According to r²SCAN on HSE06 geometries, a defect pair of a Sc-on-Hf substitution and a H interstitial in ordered Hf₀.₅Zr₀.₅O₂ [Pc, #7] (polar orthorhombic phase, Hf and Zr in alternate (001) planes, charge -1, spin 1/2, about C1 symmetry, nucleus: Zr with 7 O at 2.04 to 2.29 Å, 3.55 Å from the atom with the most spin) (remark: hardly checked against measurements for such a metal; this charge is never the stable one; much of the isotropic part may be the PAW potential's error; the isotropic part is numerically unsure by about 3 MHz; the orbital term is left out, and may be large; the isotropic part lacks core polarization; in a test radical the isotropic part was over 25% off the all-electron value) has an isotropic component of the ⁹¹Zr hyperfine tensor of -8.94 MHz.
At the PW6B95-D3(BJ)//ωB97X-D3(BJ) level, the gas-phase ligand exchange via proton transfer TaI₅ + HN(CH₃)₂ → Ta(N(CH₃)₂)I4 + HI (remark: the same calculation in ωB97M-V missed its lab check on activation energies; part of the path wasn't followed, so the barrier may be higher) shows a singlet TS enthalpy at 298 K with respect to the isolated reactants (step 2 of 2) of 16.4 kJ mol⁻¹.
At the HSE06-D3//r²SCAN+rVV10 level, HNMe2 adsorbed on GaAs(100)-(2×2), ending in As-S pairs (non-dissociative adsorption, θ = 0.78 nm⁻²) (remark: not checked against measurements) shows a binding energy to the surface (negative if bound) of -1.06 eV.
At the RPBE-D3//r²SCAN+rVV10 level, Ru(EtCp)2 adsorbed on aminated monoclinic HfO2(001), with 3.8 bridging NH2 and 3.8 bridging OH per nm² (non-dissociative adsorption, θ = 0.95 nm⁻²) (remark: not checked against measurements; the surface is metastable, as it has a lower form) shows a binding energy to the surface (negative if bound) of -1.01 eV.
At the PBEsol ΔSCF on r²SCAN+rVV10 geometries level, a C atom (in C2H3O; bonded to 3 H and C) of reacted acetic acid (split into C2H3O (on O and Pt) and OH (on Pt)) on Pt(111), with a quarter layer of O in fcc hollows (2×2) (coverage 0.94 per nm²) (remark: not checked against measurements; other products may be lower) shows a C 1s binding energy shift with respect to C bound to 3 H and another C in gaseous AcOH (adsorbate-free surface's work function added) of -1.34 eV.
At the HSE06 level, the V_N + 2F defect close to the SiO₂/GaN(11̄00) interface (GaN side of interface 1, d = 0.5 Å) (remark: one site in one model; includes a wider rearrangement of the stack; not checked against measurements) shows a binding energy against dissociation into 2 free F atoms (positive = bound), with charge +1 conserved of 9.69 eV.
According to PBEsol on r²SCAN geometries, Ni in solid solution in NbSi₂ [P6₂22, #180] (element-rich limits at μ_i = μ_i(pure element) or where a vacancy formation energy reaches zero, other compounds neglected) (remark: the same calculation in r2SCAN missed its lab check; this route is in doubt) has a Nb-rich equilibrium activation enthalpy of diffusion via V_Nb, with its most stable site as the zero of energy of 10.52 eV and an equilibrium activation energy for diffusion by the Nb vacancy mechanism, relative to its most stable site (Si-rich limit) of 6.31 eV.
According to r2SCAN, Re on Hf's site in HfSiO4 [I41/amd] has a Q_Bader(Re), q = -3 of 0.76 e.
At the r2SCAN level, a Zn atom (bonded to 4 O; to 5 O without the defect; 3.92 Å from the defect) at an O vacancy (charge +2; the missing O was bonded to 1 In, 1 Ga and 1 Zn; nearest metals Zn at 1.9 Å, In at 2.2 Å, Zn at 2.5 Å, Ga at 3.1 Å and Zn at 3.4 Å) in a-InGaZnO₄ (cooling rate 270 K/ps) (remark: not checked against measurements; a learned potential made the glass; includes a lasting rearrangement of the glass; without the cell's charged background, about 0.2 eV higher per unit of positive charge; with the core hole its sign may differ) shows an initial-state Zn 1s core-level binding energy shift relative to the Zn average in the defect-free film of 0.35 eV and a change in the atom's initial-state Zn 1s binding energy on introducing the defect of 0.57 eV.
At the LAK on r²SCAN geometries level, an In atom (neighbours O at 2.11, 2.12, 2.13, 2.21 and 2.21 Å; nearest metal In at 3.21 Å; 4.72 Å from the defect) at an O vacancy holding one H (charge 0; as H on metal; the missing O was bonded to 4 In; nearest metals In at 1.9 Å, In at 2.0 Å, In at 2.5 Å, In at 2.9 Å and In at 4.1 Å) in amorphous In-Ga-Zn-O (In:Ga:Zn = 10:1:1) (remark: a learned potential made the glass; it may ionize in a larger cell; this form is never the stable one in HSE06) shows a s contribution to the local spin moment in the PAW sphere of 0.002 electrons, a p spin population ρ_p inside the atom's PAW sphere of 0.001 electrons and a spin-up minus spin-down d occupation in the atom's PAW sphere of 0.001 electrons.
At the r²SCAN+rVV10//rev-vdW-DF2 level, O₂* → 2 O* over hfac-covered Rh(211) at an hfac density of 1.7 nm⁻² (1.78 nm² cell, hfac: hexafluoroacetylacetonate) (remark: the same calculation in rev-vdW-DF2 missed its lab check on clean surfaces' barriers; the layer has a lower arrangement that the search missed; the search may have missed a lower arrangement of the layer; any barrier to entering the layer is left out; the slab's lower magnetic state isn't used) shows a saddle-point energy with respect to the gaseous reactant of -1.61 eV.
According to r²SCAN+rVV10, one NO molecule in a-SiC:H with 42 at.% H (modeled as Si₄₀C₄₄H₆₀) (closest guest–host pair N···H at 1.84 Å, in one cell's bottleneck centred 1.84 Å from the nearest atom of the glass without the guest) (remark: not checked against measurements; the glass is a bond-switching model; the search can miss sites where the gas takes an electron or reacts; for the intact gas, which may also react with the glass) has a permeation activation energy E_P (maximum along the most favorable pathway through the glass, measured from the free gas) of 1.33 eV, a migration barrier from the lowest-energy site to the highest saddle point on the most favorable path through the glass of 1.70 eV and a ΔZPE (permeation barrier) of 0.05 eV.
According to r2SCAN, GaSb [F4̄3m, #216] (fully relaxed (110)[001] shear deformation) has a linear-elastic shear modulus of 43 GPa.
According to transition-state theory on r²SCAN+rVV10, the etch step (*O)2SiF2 + HF(g) + H2O(g) → (*O)SiF3 + *OH + H2O(g) (HF breaking the Si-O back bond, with H2O as the proton's relay) on fluorine-terminated (0001) surface of α-quartz SiO₂ (9.7 F atoms per nm²) (cell area 1.44 nm²) (remark: this method missed its lab check on barriers; a barrierless path may exist; the products lie above the transition state; the saddle may be that of another motion) has a log base 10 of the per-second reaction rate constant of the adsorbed species at 25 °C of -1.1, a log base 10 of the per-second reaction rate constant of the adsorbed species at 250 °C of 3.7 and a log base 10 of the per-second reaction rate constant of the adsorbed species at 600 °C of 6.3.
At the PBEsol level, random vacancies on the Si sublattice of LaSi₂ [I4₁/amd, #141] (6.2 defects per 100 lattice sites, i.e. 9% of the Si sublattice) (remark: from only one cell) shows an atomic RMSD from ideal lattice sites of 0.07 Å and an ε₁,max over all cells, relative to the perfect crystal at equal volume, ±2 points of 1.9 %.
At the HSE06 level, a defect pair of a Ga-on-Si substitution and a F interstitial in 4H-SiC (4H polytype, charge -1, spin 1/2, on the hexagonal site of Si, about C1 symmetry, nucleus: C with 4 Si at 1.88 to 1.89 Å, 2.81 Å from the atom with the most spin) (remark: this charge is never the stable one) shows an A(¹³C) principal value (smallest in magnitude) of 16.5 MHz, an intermediate-magnitude principal value of the ¹³C hyperfine tensor of 16.7 MHz, a ¹³C hyperfine tensor eigenvalue with the largest absolute value of 33.4 MHz and a core polarisation term of the ¹³C isotropic HFCC of -5.67 MHz.
At the ωB97X-V level, the transition state of the gas-phase protolysis WCl6 + CH3SH → W(CH3S)Cl5 + HCl (singlet path) shows a r(H–Cl) for the bond being formed of 1.46 Å and a Mayer bond order of the incipient H···Cl bond of 0.57.
At the HSE06 level, a P_Si substituent at a Si dangling-bond site with three N back-bonds near the Si₃N₄/polar-Al₀.₂₅Ga₀.₇₅N interfaces (Al₀.₂₅Ga₀.₇₅N(0001̄)/a-Si₃N₄, N face, interface 2, distance 5.1 Å into a-Si₃N₄) (remark: one site in one model; a metastable level; the defect moves or rebonds away from this site; a nearby site is lower; a lower state of another sort isn't counted; this method missed its lab check) shows a defect transition level (+2/+1) above E_V of Al₀.₂₅Ga₀.₇₅N of 1.43 eV.
According to HSE06 on r²SCAN geometries, InSb (F-43m) with Tl on 3.12% of the In sites (4.5×10²⁰ cm⁻³) (periodic array of neutral dopants, at the undoped r2SCAN+rVV10 lattice, no spin-orbit coupling) (remark: not checked against measurements) has a v_doped/v_undoped (conduction band velocity, supercell folding corrected, at the filling level for one electron per dopant) of 1, a spectral weight of the unfolded conduction band at the level corresponding to one electron per dopant of 98 %, a Tl contribution to the conduction band at the energy reached by filling it with one electron per dopant of 4.4 % and a site-projected conduction-band weight (replaced atom, before doping, at the level reached with one electron per dopant) of 1.7 %.
According to HSE06 on r²SCAN+rVV10 geometries, aluminum and vanadium co-doped ZrO₂, antipolar orthorhombic phase (Pbca), at 6.25% and 6.25% of cation sites, respectively (σ = 0, single SQS configuration, Zr₂₈Al₂V₂O₆₄) (remark: not checked against measurements) has a calculated E_g (counting any defect levels) of 3.15 eV.
At the HSE06 ΔSCF on r²SCAN+rVV10 geometries level, a C atom (in C4H10Al; bonded to 3 H and C; one of 2 alike) of reacted AlEt3 (split into C4H11AlO (with OH from the slab, with no bond to the surface) and C2H5 (on Si)) on Si₀.₅Ge₀.₅(100) with Si–OH and Ge–H on every dimer, alternating sides along the dimer row (areal coverage of 0.82 per square nanometer) (remark: its lab check passed, but had no case like this; one random arrangement of the alloy; other products may be lower) shows a BE(C 1s) relative to E_vac of the surface prior to adsorption (single-line experimental calibration) of 289.41 eV.
At the HISS level, Sn on Y's site in cubic Y2O3 [Ia-3] (on the Y site with 6 O neighbours at a mean 2.28 Å, net spin 0 μB at charge +1 and 1 μB at charge 0) (remark: one charge is never the lowest (negative U); the host also self-traps holes; such values missed their lab check) shows a photon energy of vertical emission on hole capture at charge 0, if radiative of 3.59 eV.
According to optB88-vdW//rev-vdW-DF2, MoF₆ on CO-precovered Mo(110) (10.7 CO/nm²) (supercell area of 1.12 nm²) (remark: the same calculation in rev-vdW-DF2 missed its lab check on clean surfaces) has a ΔE_ads (negative for stable adsorption) of -0.38 eV and an adsorption energy relative to that on the clean surface (positive = destabilized) of 2.43 eV.
At the r²SCAN-D4//ωB97X-D3(BJ) (ωB97X-V for some structures) level, the gas-phase silylation MoBr4 + SiH2Cl2 → Mo(SiHCl2)Br3 + HBr (remark: not checked against measurements) shows an enthalpic barrier at 298 K from infinitely separated reactants along the triplet reaction path of 115.9 kJ mol⁻¹.
According to RPBE//r²SCAN+rVV10, the etch reaction AgCl(s) + Hhfac(g) → Ag(hfac)(g) + HCl(g) of bulk AgCl [Fm-3m] (remark: only r2SCAN+rVV10 has a lab check's verdict) has an overall reaction energy per atom removed of 1.53 eV.
At the DD-PBE0 on HSE06 geometries level, Hf on La's site next to a vacancy of O in hexagonal La2O3 [P-3m1] (charge -3, spin 1, on the O site with 4 La at a mean 2.39 Å, about Cs symmetry, nucleus: O with 1 Hf at 2.04 Å and 4 La at 2.36 to 3.16 Å, 4.58 Å from the atom with the most spin, mean of 2 alike) (remark: the ground state is unsure) shows an isotropic hyperfine interaction with the oxygen-17 nucleus of -0.71 MHz, an anisotropic part b of the ¹⁷O hyperfine interaction (A∥ = a_iso + 2b) of -1.26 MHz, a ¹⁷O quadrupole coupling constant of -2.08 MHz and a net unpaired spin inside the atomic Voronoi polyhedron of 0.039 electrons.
At the rev-vdW-DF2 level, CH₃CHCH₂/Ir(100) shows an adsorption-induced change in zero-point energy of 0.02 eV, a Bader net charge Q_ads of -0.06 e, a ΔΦ (after minus before adsorption) at one adsorbate per 1.19 nm² of -0.54 eV and a highest adsorbate normal-mode frequency (harmonic approximation) of 3010 cm⁻¹.
At the HSE06 on r²SCAN geometries level, rutile GeO₂ (P42/mnm) with a 6.25% Hf fraction on the Ge sublattice (2.2×10²¹ cm⁻³) (non-SOC calculation, ordered array of neutral impurities, host at its undoped r2SCAN lattice constants) (remark: not checked against measurements) shows an impurity scattering potential for electrons (rms matrix element times cell volume) at q = 0.90 Å⁻¹ and 1.89 eV from the conduction band edge of 19 eV Å³.
According to r²SCAN+rVV10, Pca2₁ Hf₀.₅Zr₀.₅O₂ with La on 12.5% and Mo on 6.25% of the cation sites (σ = 0, single SQS configuration, Hf₁₃Zr₁₃La₄Mo₂O₆₄) (remark: not checked against measurements) has a mean electronic dielectric constant of 5.01.
At the HSE06 level, a Na-on-Mo substitution in 3R-MoS₂ (remark: a charge may not be stable) shows a (-3/-2) defect level below the bottom of the conduction band of 0.06 eV.
According to rev-vdW-DF2, an ordered monolayer of the thiol C11H25NS (R-SH → RS* + H*, R = 11-aminoundecyl, H* on a surface anion) on bare monoclinic WO₃(001) substrate (coverage 1.84 molecules nm⁻², 1 per surface cell) (remark: this kind of calculation missed its lab check; such changes were mostly too negative; protons moved, so the layer isn't quite the equation's product) has a coating-induced vacuum level shift without band bending of -1.62 eV.
According to r2SCAN, a Zn atom (bonded to 4 O; 2.79 Å from the defect) at an O vacancy (charge +2; the missing O was bonded to 4 Zn; nearest metals Zn at 1.5 Å, Zn at 1.9 Å, Zn at 2.8 Å, Zn at 2.9 Å and Zn at 3.0 Å) in non-crystalline In-Zn oxide of metal composition In:Zn = 1:3 (remark: not checked against measurements; a learned potential made the glass; includes a lasting rearrangement of the glass; without the cell's charged background, about 0.2 eV higher per unit of positive charge; with the core hole its sign may differ) has an initial-state Zn 1s core-level binding energy shift relative to the Zn average in the defect-free film of 0.18 eV and a change in the atom's initial-state Zn 1s binding energy on introducing the defect of 0.46 eV.